Calculated properties

Calculations on Sr2NdIn (space group Fm-3m) with GGA-PBE yield a V/N of 38 Å³/atom.
With rev-vdW-DF2, we obtain for orthorhombic BN (space group Fmm2) (under uniaxial strain of -3% in the [010] direction) a lattice parameter along the a axis of 2.515 Å, a b-axis length of 6.399 Å, a length of lattice vector c of 4.346 Å, a mass per unit volume of 2.357 g cm⁻³, a ⟨dNN⟩ of 1.450 Å and a smallest first-neighbour distance of nitrogen of 1.450 Å. In the lab, unstrained BN (zincblende, F-43m) shows a density of 3.45 g/cm³ (298 K).